Within HSE06 with 15% exact exchange, SrCdSb2 [Imm2] (share: 15) is found to have a HSE06 band gap with 15% exact exchange of 0.08 eV. Within HSE06 with 15% exact exchange, KFeTe2 [C2/m] (share: 15) is found to have a HSE06 band gap with 15% exact exchange of 0.99 eV. Within HSE06 with 15% exact exchange, Na3ScMoO5 [C2/m] (share: 15) is found to have a HSE06 band gap with 15% exact exchange of 1.10 eV.